First-principles data

DD-RSH-CAM with spin-orbit coupling gives AgCd2GaSe4 in I-42m a calculated minimum direct energy gap less the fundamental gap with the dielectric-dependent range-separated hybrid DD-RSH-CAM of 0.00 eV.